In2AlP2As [P3m1] by PW91 → computed bandgap 0.79 eV